At the r2SCAN meta-GGA level, tetragonal Pd6GaGe (P4/mmm) shows a nearest neighbours (Pd–Ga) of 2.75 Å, a nearest neighbours (Pd–Ge) of 2.75 Å and a nearest neighbours (Pd–Pd) of 2.75 Å.

According to r2SCAN meta-GGA, tetragonal Sr2Pt4Al3Si (P-4m2) has a nearest neighbours (Pt–Al) of 2.51 Å, a nearest neighbours (Pt–Si) of 2.51 Å and a nearest neighbours (Sr–Pt) of 3.32 Å.

At the r2SCAN meta-GGA level, Zr4CoRh3 (Pm) shows a nearest neighbours (Zr–Co) of 2.53 Å and a nearest neighbours (Zr–Rh) of 2.59 Å.

According to r2SCAN+U, Sr3NiTc2O9 (P-3m1) has a nearest neighbours (Tc–O) of 1.90 Å, a nearest neighbours (Ni–O) of 2.03 Å and a nearest neighbours (Sr–O) of 2.74 Å.

At the r2SCAN meta-GGA level, orthorhombic Ti4V3Co5 (Amm2) shows a nearest neighbours (V–Co) of 2.28 Å, a nearest neighbours (Ti–Ti) of 2.67 Å and a nearest neighbours (Ti–Co) of 2.68 Å.

According to r2SCAN+U+rVV10, monoclinic C4H12CoO9 (Cc) has a nearest neighbours (H–O) of 0.97 Å, a nearest neighbours (H–C) of 1.08 Å, a nearest neighbours (C–O) of 1.26 Å and a nearest neighbours (Co–O) of 2.06 Å.

At the r2SCAN meta-GGA level, monoclinic La3CoAl (C2/m) shows a nearest neighbours (La–Co) of 2.36 Å, a nearest neighbours (Al–Al) of 2.63 Å and a nearest neighbours (La–Al) of 3.26 Å.

At the r2SCAN meta-GGA level, Sr2LaPt9 (R-3m) shows a nearest neighbours (Pt–Pt) of 2.70 Å, a nearest neighbours (La–Pt) of 3.15 Å and a nearest neighbours (Sr–Pt) of 3.16 Å.

According to r2SCAN+U, NaSr3MoO6 (C2/c) has a nearest neighbours (Mo–O) of 1.94 Å, a nearest neighbours (Na–O) of 2.36 Å and a nearest neighbours (Sr–O) of 2.50 Å.

At the r2SCAN+rVV10 level, monoclinic K2Tl3InBr6 (C2/m) shows a nearest neighbours (K–Br) of 3.24 Å, a nearest neighbours (In–Br) of 3.28 Å and a nearest neighbours (Tl–Br) of 3.29 Å.

At the r2SCAN meta-GGA level, cubic MnRhPt6 (Fm-3m) shows a nearest neighbours (Mn–Pt) of 2.76 Å and a nearest neighbours (Rh–Pt) of 2.76 Å.

According to r2SCAN+rVV10, rhombohedral TlInAt2 (R-3m) has a nearest neighbours (In–At) of 3.49 Å and a nearest neighbours (Tl–At) of 3.52 Å.

At the r2SCAN meta-GGA level, tetragonal ScFe4B4 (P42/n) shows a nearest neighbours (B–B) of 1.71 Å, a nearest neighbours (Fe–B) of 1.99 Å and a nearest neighbours (Sc–B) of 2.62 Å.

According to r2SCAN meta-GGA, rhombohedral Ni3Pt4 (R3) has a nearest neighbours (Ni–Pt) of 2.61 Å.

According to r2SCAN+U, monoclinic K2PbUCl8 (P2/m) has a nearest neighbours (U–Cl) of 2.64 Å, a nearest neighbours (Pb–Cl) of 2.76 Å and a nearest neighbours (K–Cl) of 3.00 Å.

According to r2SCAN meta-GGA, CsAg2Ca2F7 (I4/mmm) has a nearest neighbours (Ca–F) of 2.21 Å, a nearest neighbours (Ag–F) of 2.35 Å and a nearest neighbours (Cs–F) of 3.24 Å.

According to r2SCAN+rVV10, tetragonal CsCaI2Br (P4/mmm) has a nearest neighbours (Ca–Br) of 2.81 Å, a nearest neighbours (Ca–I) of 3.07 Å and a nearest neighbours (Cs–I) of 4.16 Å.

According to r2SCAN meta-GGA, tetragonal Cs2KRuO4 (I-4) has a nearest neighbours (Ru–O) of 1.82 Å, a nearest neighbours (K–O) of 2.59 Å and a nearest neighbours (Cs–O) of 2.93 Å.

At the r2SCAN meta-GGA level, orthorhombic Sr2CuSi3 (Fmmm) shows a nearest neighbours (Cu–Si) of 2.34 Å and a nearest neighbours (Sr–Si) of 3.30 Å.

According to r2SCAN meta-GGA, orthorhombic Ni2Cu2Zn7 (Imm2) has a nearest neighbours (Cu–Zn) of 2.43 Å and a nearest neighbours (Ni–Zn) of 2.45 Å.

According to r2SCAN meta-GGA, monoclinic Ca3Pd4Ga7 (C2/m) has a nearest neighbours (Pd–Ga) of 2.52 Å, a nearest neighbours (Ca–Pd) of 2.96 Å and a nearest neighbours (Ca–Ga) of 3.06 Å.

At the r2SCAN meta-GGA level, cubic GaSn (Pm-3m) shows a nearest neighbours (Ga–Sn) of 3.10 Å.

According to r2SCAN+U, Na3Li3CoF8 (C2/m) has a nearest neighbours (Co–F) of 2.02 Å, a nearest neighbours (Li–F) of 2.07 Å and a nearest neighbours (Na–F) of 2.26 Å.

At the r2SCAN meta-GGA level, Rb3Pa2PuO9 (P-3m1) shows a nearest neighbours (Pu–O) of 2.15 Å, a nearest neighbours (Pa–O) of 2.19 Å and a nearest neighbours (Rb–O) of 3.06 Å.

According to r2SCAN+rVV10, monoclinic Ba4PIBr2 (P2/m) has a nearest neighbours (Ba–P) of 3.14 Å, a nearest neighbours (Ba–Br) of 3.27 Å and a nearest neighbours (Ba–I) of 3.42 Å.

According to r2SCAN meta-GGA, orthorhombic BaCaPtGa (Amm2) has a nearest neighbours (Pt–Ga) of 2.51 Å, a nearest neighbours (Ca–Pt) of 2.92 Å and a nearest neighbours (Ba–Ga) of 3.42 Å.

At the r2SCAN meta-GGA level, tetragonal Sc12MgIn3 (P4/mmm) shows a nearest neighbours (Sc–In) of 3.19 Å, a nearest neighbours (Sc–Sc) of 3.20 Å and a nearest neighbours (Sc–Mg) of 3.21 Å.

At the r2SCAN+rVV10 level, C18H10Cl2O2 (P-1) shows a nearest neighbours (C–H) of 1.08 Å, a nearest neighbours (C–O) of 1.21 Å, a nearest neighbours (C–C) of 1.35 Å and a nearest neighbours (C–Cl) of 1.78 Å.

According to r2SCAN meta-GGA, tetragonal Ca3Ag2Al (P4/mmm) has a nearest neighbours (Ca–Ag) of 3.17 Å and a nearest neighbours (Ca–Al) of 3.25 Å.

According to r2SCAN+rVV10, orthorhombic CaYAgTe3 (Pnma) has a nearest neighbours (Ag–Te) of 2.81 Å, a nearest neighbours (Y–Te) of 3.06 Å and a nearest neighbours (Ca–Te) of 3.21 Å.

According to r2SCAN meta-GGA, orthorhombic Ti2NiB2 (Cmmm) has a nearest neighbours (B–B) of 1.77 Å, a nearest neighbours (Ni–B) of 2.20 Å and a nearest neighbours (Ti–B) of 2.33 Å.

According to r2SCAN meta-GGA, MgRh3Al2 (P-3m1) has a nearest neighbours (Rh–Al) of 2.53 Å and a nearest neighbours (Mg–Rh) of 2.60 Å.